We ran r²SCAN on FeZr$_{2}$Si (space group Amm2, No. 38) and found that its formation energy from the elements is -0.52 eV atom⁻¹.
We ran HSE06 on Sc$_{2}$MnO$_{4}$ (space group Fd-3m, No. 227) and found that its highest Mn on-site moment magnitude within atom-centered spheres is 4.14 μ_B.
We ran r²SCAN on ponomarevite (Cu$_{4}$K$_{4}$OCl$_{10}$) and found that its elastic tensor component C$_{44}$ is 4.4 GPa, its elastic tensor component C$_{55}$ is 6.9 GPa, its elastic tensor component C$_{66}$ is 9.5 GPa, its elastic tensor component C$_{15}$ is -2.4 GPa, its elastic tensor component C$_{25}$ is 0.4 GPa and its elastic tensor component C$_{35}$ is -3.0 GPa.
When Zn$_{3}$IrCa$_{4}$ (space group Pmm2, No. 25) is calculated with r²SCAN, the interband ε$_{2}$ at 0.5 eV is 77, the interband ε$_{2}$ at 0.75 eV is 38, the interband ε$_{2}$ at 1 eV is 29, the interband ε$_{2}$ at 1.25 eV is 22, the interband ε$_{2}$ at 1.5 eV is 15 and the interband ε$_{2}$ at 2 eV is 11.
We ran r2SCAN+rVV10 on C$_{23}$H$_{30}$O$_{9}$ (space group P1, No. 1) and found that its mean Bader atomic volume of carbon is 8.5 Å³, its mean Bader atomic volume of hydrogen is 6.4 Å³ and its mean Bader atomic volume of oxygen is 15.9 Å³.
When C$_{14}$H$_{18}$Cl$_{2}$N$_{2}$ (space group C2, No. 5) is calculated with r2SCAN+rVV10, the dE_g/dP is -242 meV/GPa, the calculated band gap volume deformation potential is 3.71 eV, the calculated change in the smallest direct energy gap per unit volumetric strain is 1.98 eV and the bulk modulus B is 15.4 GPa.
When C$_{20}$H$_{10}$O$_{18}$Sm$_{2}$ (space group P-1, No. 2) is calculated with r2SCAN+rVV10, the splitting of the top two valence bands is 0.27 eV.
When IrRuNiBa$_{3}$O$_{9}$ (space group P-3m1, No. 164) is calculated with r2SCAN+U, the Ru local moment is 1.42 μ_B and the Ir local moment is -0.71 μ_B.
When GaMn$_{6}$Ge (space group P-6m2, No. 187) is calculated with r²SCAN, the mean Bader atomic volume of manganese is 12.8 Å³, the mean Bader atomic volume of gallium is 15.9 Å³ and the mean Bader atomic volume of germanium is 17.8 Å³.
When Ca2Rh2Bi (space group C2/c) is calculated with r²SCAN, the perceptual lightness L* is 77, the a* value is -2, the b* is 2 and the CIELAB chroma is 3.
When PaLi$_{6}$O$_{6}$ (space group R-3m, No. 166) is calculated with r²SCAN, the EFG V$_{zz}$ (Li) is 0.15 ×10²¹ V/m², the quadrupole asymmetry parameter for lithium is 0.07, the magnitude of the Li quadrupole coupling constant is 0.145 MHz, the highest zero-field quadrupole resonance frequency of the Li nuclei is 0.072 MHz, the EFG V$_{zz}$ (O) is 2.71 ×10²¹ V/m² and the quadrupole asymmetry parameter for oxygen is 0.08.
When BaMgGeS4 (space group P21/m) is calculated with r2SCAN+rVV10, the conduction-band density-of-states effective mass is 0.92 m₀, the CB effective density of states at 300 K is 2.2e+19 cm⁻³, the energy separation between the two lowest conduction bands is 0.50 eV, the m$_{h}$ is 1.3 m₀, the effective hole mass for density of states calculations is 2.8 m₀ and the N$_{V}$ (300 K) is 1.2e+20 cm⁻³.